Computed values

Within scalar-relativistic Hartree-Fock, an isolated pair of neutral H and Br atoms (lowest electronic state found, relative to the separate atoms) (remark: not checked against measurements) is found to have an interatomic potential energy U(r) at r = 0.6 Å of 49.27 eV, an interatomic potential energy U(r) at r = 0.7 Å of 27.72 eV, an interatomic potential energy U(r) at r = 0.8 Å of 14.66 eV, an interatomic potential energy U(r) at r = 0.9 Å of 6.807 eV, an interatomic potential energy U(r) at r = 1 Å of 2.156 eV and an interatomic potential energy U(r) at r = 1.1 Å of -0.513 eV.

Within ωB97M-V//ωB97X-D3(BJ), the gas-phase dissociative electron attachment e⁻ + HfCp2(OH) → HfCp(OH)⁻ + Cp (remark: not checked against measurements) is found to have a thermodynamic energy threshold E_thr at 0 K of 4.14 eV.